| Crystal | Symmetry | Theory | Result |
|---|---|---|---|
| Al<sub>2</sub>RhRu | #225 | r2SCAN | states at the Fermi level per eV per atom of its element (Ru 4d) 0.45; states at the Fermi level per eV per atom of its element (Rh 4d) 0.20; states at the Fermi level per eV per atom of its element (Al 3p) 0.12 |
| Ga<sub>4</sub>La<sub>2</sub>MgRh<sub>3</sub> | #115 | r2SCAN | states at the Fermi level per eV per atom of its element (La 5d) 0.84; states at the Fermi level per eV per atom of its element (La 4f) 0.11; states at the Fermi level per eV per atom of its element (Rh 4d) 0.63; states at the Fermi level per eV per atom of its element (Ga 4s) 0.055; states at the Fermi level per eV per atom of its element (Ga 4p) 0.68 |
| Y2Ni2Rh5Zn | P4/mbm | r2SCAN | states at the Fermi level per eV per atom of its element (Y 4d) 0.23; states at the Fermi level per eV per atom of its element (Ni 3d) 0.86; states at the Fermi level per eV per atom of its element (Rh 4d) 0.87; states at the Fermi level per eV per atom of its element (Zn 3d) 0.025 |
| BaSn<sub>6</sub>Te<sub>8</sub> | #147 | r2SCAN+rVV10 | states at the Fermi level per eV per atom of its element (Ba 5d) 0.31; states at the Fermi level per eV per atom of its element (Sn 5s) 0.27; states at the Fermi level per eV per atom of its element (Sn 5p) 0.095; states at the Fermi level per eV per atom of its element (Te 5s) 0.014; states at the Fermi level per eV per atom of its element (Te 5p) 0.53 |
| Al<sub>3</sub>La<sub>3</sub>MnSi<sub>2</sub> | #189 | r2SCAN | states at the Fermi level per eV per atom of its element (La 5d) 0.52; states at the Fermi level per eV per atom of its element (La 4f) 0.052; states at the Fermi level per eV per atom of its element (Mn 3d) 0.65; states at the Fermi level per eV per atom of its element (Al 3p) 0.16; states at the Fermi level per eV per atom of its element (Si 3p) 0.14 |
| Ga<sub>8</sub>Ir<sub>3</sub>Tm<sub>3</sub> | #71 | r2SCAN | states at the Fermi level per eV per atom of its element (Tm 5d) 0.51; states at the Fermi level per eV per atom of its element (Ir 5d) 0.48; states at the Fermi level per eV per atom of its element (Ga 4s) 0.030; states at the Fermi level per eV per atom of its element (Ga 4p) 0.29 |
| CuScSi | #11 | r2SCAN | states at the Fermi level per eV per atom of its element (Sc 3d) 0.24; states at the Fermi level per eV per atom of its element (Cu 3d) 0.033; states at the Fermi level per eV per atom of its element (Si 3p) 0.072 |
| HfIr<sub>6</sub>Nb | #123 | r2SCAN | states at the Fermi level per eV per atom of its element (Hf 5d) 0.15; states at the Fermi level per eV per atom of its element (Nb 4d) 0.21; states at the Fermi level per eV per atom of its element (Ir 5d) 0.46 |
| AuInSn | #62 | r2SCAN | states at the Fermi level per eV per atom of its element (Au 5d) 0.078; states at the Fermi level per eV per atom of its element (In 5s) 0.086; states at the Fermi level per eV per atom of its element (In 5p) 0.26; states at the Fermi level per eV per atom of its element (Sn 5s) 0.090; states at the Fermi level per eV per atom of its element (Sn 5p) 0.32 |
| NbMn4Pt15 | P4/mmm | r2SCAN | states at the Fermi level per eV per atom of its element (Nb 4d) 0.44; states at the Fermi level per eV per atom of its element (Mn 3d) 0.16; states at the Fermi level per eV per atom of its element (Pt 5d) 0.71 |
| Mn<sub>5</sub>NiRh<sub>4</sub> | #123 | r2SCAN | states at the Fermi level per eV per atom of its element (Mn 3d) 0.45; states at the Fermi level per eV per atom of its element (Ni 3d) 0.16; states at the Fermi level per eV per atom of its element (Rh 4d) 0.79 |
| Li<sub>2</sub>MnPuSe<sub>4</sub> | #10 | r2SCAN | states at the Fermi level per eV per atom of its element (Mn 3d) 0.20; states at the Fermi level per eV per atom of its element (Pu 6d) 0.032; states at the Fermi level per eV per atom of its element (Pu 5f) 1.74; states at the Fermi level per eV per atom of its element (Se 4p) 0.23 |
| IrMgNiZr | #216 | r2SCAN | states at the Fermi level per eV per atom of its element (Zr 4d) 0.59; states at the Fermi level per eV per atom of its element (Ni 3d) 0.71; states at the Fermi level per eV per atom of its element (Ir 5d) 0.38 |
| Al<sub>4</sub>LaRh | #63 | r2SCAN | states at the Fermi level per eV per atom of its element (La 5d) 0.46; states at the Fermi level per eV per atom of its element (La 4f) 0.084; states at the Fermi level per eV per atom of its element (Rh 4d) 0.25; states at the Fermi level per eV per atom of its element (Al 3p) 0.22 |
| Al<sub>8</sub>MgNi<sub>4</sub> | #139 | r2SCAN | states at the Fermi level per eV per atom of its element (Ni 3d) 0.34; states at the Fermi level per eV per atom of its element (Al 3p) 0.25 |
| orthorhombic Er6CoTe2 | Amm2 | r2SCAN+rVV10 | states at the Fermi level per eV per atom of its element (Er 5d) 0.98; states at the Fermi level per eV per atom of its element (Co 3d) 0.73; states at the Fermi level per eV per atom of its element (Te 5s) 0.009; states at the Fermi level per eV per atom of its element (Te 5p) 0.054 |
| CaIr<sub>3</sub>Si<sub>2</sub> | #74 | r2SCAN | states at the Fermi level per eV per atom of its element (Ca 3d) 0.13; states at the Fermi level per eV per atom of its element (Ir 5d) 0.35; states at the Fermi level per eV per atom of its element (Si 3p) 0.18 |
| Rh<sub>12</sub>Si<sub>7</sub>Y<sub>2</sub> | #147 | r2SCAN | states at the Fermi level per eV per atom of its element (Y 4d) 0.27; states at the Fermi level per eV per atom of its element (Rh 4d) 0.31; states at the Fermi level per eV per atom of its element (Si 3p) 0.18 |
| AsMnRu | #62 | r2SCAN | states at the Fermi level per eV per atom of its element (Mn 3d) 0.099; states at the Fermi level per eV per atom of its element (Ru 4d) 0.17; states at the Fermi level per eV per atom of its element (As 4s) 0.009; states at the Fermi level per eV per atom of its element (As 4p) 0.057 |
| BiLa<sub>6</sub>Sb<sub>3</sub>Te<sub>2</sub> | #12 | r2SCAN+rVV10 | states at the Fermi level per eV per atom of its element (Te 5s) 0.002; states at the Fermi level per eV per atom of its element (Te 5p) 0.058 |
| BaMg<sub>12</sub> | #139 | r2SCAN | states at the Fermi level per eV per atom of its element (Ba 5d) 1.10 |
| Sr2PdZn3Sn4 | P-4m2 | r2SCAN | states at the Fermi level per eV per atom of its element (Sr 4d) 0.35; states at the Fermi level per eV per atom of its element (Pd 4d) 0.31; states at the Fermi level per eV per atom of its element (Zn 3d) 0.011; states at the Fermi level per eV per atom of its element (Sn 5s) 0.052; states at the Fermi level per eV per atom of its element (Sn 5p) 0.46 |
| Ca<sub>2</sub>CuPd<sub>3</sub>Sn<sub>4</sub> | #115 | r2SCAN | states at the Fermi level per eV per atom of its element (Ca 3d) 0.36; states at the Fermi level per eV per atom of its element (Pd 4d) 0.22; states at the Fermi level per eV per atom of its element (Cu 3d) 0.12; states at the Fermi level per eV per atom of its element (Sn 5s) 0.054; states at the Fermi level per eV per atom of its element (Sn 5p) 0.50 |
| NaPuBe2H8 | P-3 | r2SCAN | states at the Fermi level per eV per atom of its element (Pu 6d) 0.003; states at the Fermi level per eV per atom of its element (Pu 5f) 0.32; states at the Fermi level per eV per atom of its element (H 1s) 0.002 |